| Formula | Case | Method | Remark | Result |
|---|---|---|---|---|
| S at the O site near the interface of a-HfO2 on ML MoS2 | layer: amorphous HfO2, distance from interface 2: 0.9 Å, bonded atoms: 3 Hf | HSE06+D3(BJ) | one site in one model; a metastable level; a nearby site is lower; a lower state of another sort isn't counted; includes a wider rearrangement of the stack; not converged with the cell's size; this method missed its lab check; includes rebonding | unrelaxed +3 → +2 transition level above the valence band of monolayer MoS2 1.48 eV; ionic relaxation energy in charge state +2 after a vertical transition from charge state +3 1.34 eV; total mass-weighted displacement, +3/+2 24.3 amu^½ Å |
| t-phase Hf0.25Zr0.75O2 (P42/nmc) with 6.25% La (cation-site basis) and 1.56% compensating O vacancies (O-site basis) | unstressed, disorder represented by a single Zr23Hf7La2O63 quasirandom cell | r2SCAN+rVV10 | not checked against measurements | shortest cell edge in the pseudocubic setting 5.115 Å; length of the middle pseudocubic axis 5.116 Å; length of the longest pseudocubic cell edge 5.216 Å |
| (0001) face of beta-Si3N4 bearing 6.0 OH and 6.0 NH species per square nanometre | N atom (in C16H40N4Ta, which has no bond to the surface; bonded to C and Ta) of reacted Ta(NtBu)(NEt2)3 (turned into C16H40N4Ta (with H from the slab, with no bond to the surface)), at a coverage of 0.67/nm² | r2SCAN ΔSCF on r2SCAN+rVV10 geometries | not checked against measurements; the surface is metastable, as it has a lower form; other products may be lower | core-level N 1s binding-energy shift (relative to N bonded to C and Ta in gaseous Ta(NtBu)(NEt2)3) 1.28 eV; initial-state part of the N 1s shift (relative to N bonded to C and Ta in gaseous Ta(NtBu)(NEt2)3) 1.89 eV; final-state (screening) part of the N 1s shift (relative to N bonded to C and Ta in gaseous Ta(NtBu)(NEt2)3) -0.61 eV |
| hydroxylated α-Al2O3(0001) surface with 15.3 bridging OH groups per nm² | Fe atom (in C4FeO4; bonded to 4 C, and to O of the surface) of the adsorbed product of the step Fe(CO)5 → Fe(CO)4* + CO, at a coverage of 0.73/nm² | r2SCAN+rVV10 | the product may have lower forms | smallest bonded Fe–C distance 1.75 Å; Fe-C bond length (max) 1.79 Å; distance from adsorbate Fe to the bonded surface O atom 2.14 Å; z − z(top heavy atom of the adsorbate-free surface) 2.2 Å |
| H interstitial near the polar-face interfaces of SiO2 on 4H-SiC, model 3 | 5.0 Å past interface 1 into amorphous SiO2 on the 4H-SiC(0001) Si face, bonds to 1 O when charged +1, to 1 Si when charged -1 | HSE | one site in one model; this method missed its lab check; includes rebonding | total mass-weighted displacement, +1/-1 9.5 amu^½ Å |
| AlN(10-10) (clean surface) | C atom (bonded to 3 H and C; 2.5 Å above the adsorbate-free surface's top heavy atom) of intact adsorbed AlEt3, at a coverage of 1.08/nm² | HSE06 ΔSCF on r2SCAN+rVV10 geometries | its lab check passed, but had no case like this; partly dissociated, with a bond stretched by over 18%; at best metastable, as a reacted form is lower | BE(C 1s) relative to E_vac of the surface prior to adsorption (single-line experimental calibration) 289.78 eV |
| the gas-phase ligand exchange Hf(N(CH3)2)3Cp + AlCl3 → Hf(N(CH3)2)3Cl + AlCpCl2 | - | transition-state theory with Eckart tunneling on r2SCAN-D4//ωB97X-D3(BJ) | not checked against measurements; overstated, as the saddle lies below the reactants; the pair may be trapped as a complex | log₁₀ of the second-order rate constant (cm³ molecule⁻¹ s⁻¹) in the infinite-pressure limit at 100 °C -10.7; log₁₀ of the second-order rate constant (cm³ molecule⁻¹ s⁻¹) in the infinite-pressure limit at 200 °C -12.0; log₁₀ of the second-order rate constant (cm³ molecule⁻¹ s⁻¹) in the infinite-pressure limit at 300 °C -12.9; log₁₀ of the second-order rate constant (cm³ molecule⁻¹ s⁻¹) in the infinite-pressure limit at 400 °C -13.5 |
| gaseous GeCl2(NEt2) | name: dichloro(diethylamido)germanium | binary-encounter-Bethe (BEB) theory on G0W0 levels//ωB97X-D3(BJ) | not checked against measurements | 70 eV total electron ionisation (EI) cross-section 24.4 Å²; 100 eV total electron ionisation (EI) cross-section 23.4 Å²; 200 eV total electron ionisation (EI) cross-section 18.1 Å²; 500 eV total electron ionisation (EI) cross-section 10.4 Å²; 1000 eV total electron ionisation (EI) cross-section 6.26 Å² |